Calculated properties

DFT (r2SCAN) predicts that an In atom (neighbours O at 2.07, 2.09, 2.11, 2.18 and 2.25 Å; nearest metal Ga at 3.08 Å; 4.05 Å from the defect) at an O vacancy (charge +1; the missing O was bonded to 1 In and 3 Ga; nearest metals In at 2.0 Å, Ga at 2.1 Å, Ga at 2.2 Å, Ga at 2.4 Å and Ga at 3.1 Å) in amorphous indium-gallium oxide (1:2 In:Ga) (remark: a learned potential made the glass; this form is never the stable one in HSE06) has a s-like net spin within the atom's PAW radius of 0.002 electrons, an on-site p spin magnetisation within the PAW radius of 0.000 electrons and a spin-up minus spin-down d occupation in the atom's PAW sphere of 0.000 electrons.
LAK on r2SCAN geometries gives an In atom (neighbours O at 2.08, 2.09, 2.18, 2.39 and 2.53 Å; nearest metal Zn at 3.24 Å; 1.98 Å from the defect) with the most spin in its sphere at an O vacancy (charge +1; the missing O was bonded to 3 In; nearest metals In at 2.0 Å, In at 2.0 Å, In at 2.2 Å, Ga at 3.5 Å and Zn at 3.7 Å) in amorphous In-Ga-Zn-O (In:Ga:Zn = 3:1:2) (remark: a learned potential made the glass; this form is never the stable one in HSE06) a s-like net spin within the atom's PAW radius of 0.062 electrons, an on-site p spin magnetisation within the PAW radius of 0.057 electrons and a spin-up minus spin-down d occupation in the atom's PAW sphere of 0.004 electrons.
LAK on r2SCAN geometries gives an O atom (neighbours Ga at 1.82 Å (which has 3 O), Zn at 1.94 Å (4 O), Zn at 1.96 Å (4 O); 3.13 Å from the defect) at an O vacancy holding one H (charge 0; as H on metal; the missing O was bonded to 3 In and 1 Ga; nearest metals In at 2.2 Å, Ga at 2.5 Å, In at 2.7 Å, In at 2.9 Å and Zn at 3.4 Å) in amorphous In-Ga-Zn-O (In:Ga:Zn = 5:1:6) (remark: a learned potential made the glass; it may ionize in a larger cell; this form is never the stable one in HSE06) a s-like net spin within the atom's PAW radius of 0.008 electrons and an on-site p spin magnetisation within the PAW radius of 0.069 electrons.
LAK on r2SCAN geometries predicts that an In atom (neighbours O at 2.15, 2.17, 2.20 and 2.23 Å; nearest metal Zn at 3.13 Å; 2.0 Å from the defect) with the most spin in its sphere at an O vacancy holding one H (charge 0; as H on metal; the missing O was bonded to 2 In and 2 Zn; nearest metals Zn at 1.9 Å, In at 2.0 Å, Zn at 2.0 Å, In at 2.5 Å and In at 3.5 Å) in amorphous In-Ga-Zn oxide (In:Ga:Zn = 2:1:3) (remark: a learned potential made the glass; it may ionize in a larger cell; this form is never the stable one in HSE06) has a s-like net spin within the atom's PAW radius of 0.173 electrons, an on-site p spin magnetisation within the PAW radius of 0.071 electrons and a spin-up minus spin-down d occupation in the atom's PAW sphere of 0.000 electrons.
DFT (r2SCAN) gives an In atom (neighbours O at 2.05, 2.05, 2.15, 2.16 and 2.29 Å; nearest metal Zn at 2.98 Å; 5.14 Å from the defect) at an O vacancy (charge +1; the missing O was bonded to 2 In and 1 Ga; nearest metals Ga at 1.8 Å, In at 2.1 Å, In at 2.4 Å, In at 2.8 Å and Ga at 3.4 Å) in amorphous In-Ga-Zn oxide (In:Ga:Zn = 2:1:1) (remark: a learned potential made the glass; this form is never the stable one in HSE06) a s-like net spin within the atom's PAW radius of 0.003 electrons, an on-site p spin magnetisation within the PAW radius of 0.002 electrons and a spin-up minus spin-down d occupation in the atom's PAW sphere of 0.000 electrons.
LAK on r2SCAN geometries gives an H atom (neighbours In at 2.19 Å (which has 5 O); nearest O at 2.55 and 2.68 Å; H at 0.787 Å) at an O vacancy holding two H (charge +1; as H2; the missing O was bonded to 2 In and 2 Zn; nearest metals In at 2.1 Å, Zn at 2.3 Å, In at 2.6 Å, Zn at 3.0 Å and Ga at 3.4 Å) in amorphous In-Ga-Zn-O (In:Ga:Zn = 1:1:2) (remark: a learned potential made the glass; it may ionize in a larger cell; this form is never the stable one in HSE06) a s-like net spin within the atom's PAW radius of -0.006 electrons.
HSE06 on r2SCAN geometries gives an O atom (neighbours Ga at 1.80 Å (which has 5 O), Zn at 1.94 Å (4 O), Zn at 1.95 Å (4 O); H at 2.22 Å; 2.22 Å from the defect) at interstitial H (charge 0; as H on metal; nearest metals Zn at 2.0 Å, Zn at 2.1 Å, Ga at 2.8 Å, Zn at 2.9 Å and Ga at 3.0 Å) in amorphous In-Ga-Zn-O (In:Ga:Zn = 2:2:1) (remark: a learned potential made the glass; this form is never the stable one in HSE06) a s-like net spin within the atom's PAW radius of 0.005 electrons and an on-site p spin magnetisation within the PAW radius of 0.092 electrons.
HSE06 on r2SCAN geometries gives an O atom (neighbours Zn at 1.99 Å (which has 4 O), In at 2.14 Å (4 O), In at 2.16 Å (4 O), In at 2.38 Å (6 O); 2.74 Å from the defect) at an O vacancy (charge +1; the missing O was bonded to 2 In and 2 Zn; nearest metals In at 2.2 Å, Zn at 2.4 Å, In at 2.5 Å, Zn at 2.6 Å and Ga at 3.7 Å) in InGaZnO4 (amorphous, low density, 5.24 g/cm³) (remark: a learned potential made the glass; this form is never the stable one in HSE06) a s-like net spin within the atom's PAW radius of 0.008 electrons and an on-site p spin magnetisation within the PAW radius of 0.041 electrons.
DFT (r2SCAN) gives an O atom (neighbours Ga at 1.89 Å (which has 3 O), Ga at 1.92 Å (4 O), Ga at 1.92 Å (4 O); 2.55 Å from the defect) at an O vacancy (charge +1; the missing O was bonded to 2 Ga and 1 Zn; nearest metals Ga at 1.4 Å, Ga at 1.8 Å, Zn at 2.6 Å, Ga at 3.5 Å and Zn at 3.6 Å) in amorphous Ga-Zn oxide (Ga:Zn = 2:1) (remark: a learned potential made the glass; this form is never the stable one in HSE06) a s-like net spin within the atom's PAW radius of 0.006 electrons and an on-site p spin magnetisation within the PAW radius of 0.060 electrons.
LAK on r2SCAN geometries predicts that a Ga atom (neighbours O at 1.82, 1.84 and 1.86 Å; nearest metal Ga at 2.94 Å; 1.88 Å from the defect) with the most spin in its sphere at an O vacancy (charge +1; the missing O was bonded to 1 In and 1 Ga; nearest metals Ga at 1.9 Å, In at 1.9 Å, Ga at 2.7 Å, Zn at 3.0 Å and Ga at 3.6 Å) in amorphous In-Ga-Zn oxide (In:Ga:Zn = 1:4:1) (remark: a learned potential made the glass; this form is never the stable one in HSE06) has a s-like net spin within the atom's PAW radius of 0.068 electrons, an on-site p spin magnetisation within the PAW radius of 0.090 electrons and a spin-up minus spin-down d occupation in the atom's PAW sphere of 0.009 electrons.
HSE06 on r2SCAN geometries predicts that a Ga atom (neighbours O at 1.77, 1.80 and 1.88 Å; nearest metal Ga at 2.87 Å; 1.7 Å from the defect) at an O vacancy (charge +1; the missing O was bonded to 3 Ga; nearest metals Ga at 1.7 Å, Ga at 1.9 Å, Ga at 2.2 Å, Ga at 3.4 Å and Ga at 3.5 Å) in amorphous In-Ga-Zn-O (In:Ga:Zn = 1:3:2) (remark: a learned potential made the glass; this form is never the stable one in HSE06) has a s-like net spin within the atom's PAW radius of 0.022 electrons, an on-site p spin magnetisation within the PAW radius of 0.051 electrons and a spin-up minus spin-down d occupation in the atom's PAW sphere of 0.016 electrons.
HSE06 on r2SCAN geometries gives an O atom (neighbours Ga at 1.86 Å (which has 3 O), Ga at 2.08 Å (6 O), In at 2.16 Å (4 O), In at 2.32 Å (6 O); 3.22 Å from the defect) at an O vacancy holding one H (charge 0; as H on metal; the missing O was bonded to 1 In, 2 Ga and 1 Zn; nearest metals In at 1.8 Å, Ga at 2.0 Å, Zn at 2.2 Å, Ga at 2.5 Å and Ga at 3.5 Å) in amorphous In-Ga-Zn oxide (In:Ga:Zn = 3:2:1) (remark: a learned potential made the glass; it may ionize in a larger cell; this form is never the stable one in HSE06) a s-like net spin within the atom's PAW radius of 0.006 electrons and an on-site p spin magnetisation within the PAW radius of 0.050 electrons.
HSE06 on r2SCAN geometries gives an In atom (neighbours O at 2.13, 2.19, 2.22, 2.23, 2.23 and 2.29 Å; nearest metal Ga at 3.09 Å; 4.83 Å from the defect) at an O vacancy (charge +1; the missing O was bonded to 1 In and 2 Ga; nearest metals Ga at 1.7 Å, Ga at 1.7 Å, In at 2.6 Å, In at 3.6 Å and In at 3.9 Å) in amorphous In-Ga oxide (In:Ga = 1:1) (remark: a learned potential made the glass; this form is never the stable one in HSE06) a s-like net spin within the atom's PAW radius of 0.002 electrons, an on-site p spin magnetisation within the PAW radius of 0.001 electrons and a spin-up minus spin-down d occupation in the atom's PAW sphere of 0.001 electrons.
LAK on r2SCAN geometries predicts that a Zn atom (neighbours O at 1.89, 1.90 and 2.00 Å; nearest metal Zn at 2.65 Å; 1.94 Å from the defect) at an O vacancy (charge +1; the missing O was bonded to 4 Zn; nearest metals Zn at 1.8 Å, Zn at 1.9 Å, Zn at 2.0 Å, Zn at 2.4 Å and Zn at 3.1 Å) in amorphous gallium-zinc oxide (1:5 Ga:Zn) (remark: a learned potential made the glass; this form is never the stable one in HSE06) has a s-like net spin within the atom's PAW radius of 0.044 electrons, an on-site p spin magnetisation within the PAW radius of 0.059 electrons and a spin-up minus spin-down d occupation in the atom's PAW sphere of 0.013 electrons.
LAK on r2SCAN geometries gives a Ga atom (neighbours O at 1.84, 1.85 and 1.91 Å; nearest metal Ga at 2.96 Å; 1.61 Å from the defect) with the most spin in its sphere at an O vacancy (charge +1; the missing O was bonded to 1 Ga and 3 Zn; nearest metals Ga at 1.6 Å, Zn at 2.3 Å, Zn at 2.4 Å, Zn at 2.5 Å and Ga at 3.5 Å) in amorphous gallium-zinc oxide (1:2 Ga:Zn) (remark: a learned potential made the glass; this form is never the stable one in HSE06) a s-like net spin within the atom's PAW radius of 0.097 electrons, an on-site p spin magnetisation within the PAW radius of 0.104 electrons and a spin-up minus spin-down d occupation in the atom's PAW sphere of 0.006 electrons.
DFT (r2SCAN) predicts that an In atom (neighbours O at 2.13, 2.14, 2.16, 2.24, 2.28 and 2.29 Å; nearest metal Zn at 3.02 Å; 4.77 Å from the defect) at interstitial H (charge 0; as H on metal; nearest metals Zn at 1.7 Å, Zn at 1.8 Å, Zn at 2.5 Å, Zn at 3.1 Å and In at 3.3 Å) in amorphous indium-zinc oxide (1:2 In:Zn) (remark: a learned potential made the glass; the structure isn't a minimum in HSE06; this form is never the stable one in HSE06) has a s-like net spin within the atom's PAW radius of -0.002 electrons, an on-site p spin magnetisation within the PAW radius of -0.001 electrons and a spin-up minus spin-down d occupation in the atom's PAW sphere of 0.002 electrons.